How well do first-principles methods describe Eu3SiO5 (P4/ncc)?

Net moment: calculated: r2SCAN 2.333 μB/atom | experiment: 2.23 μB (saturation moment per atom, 0 K)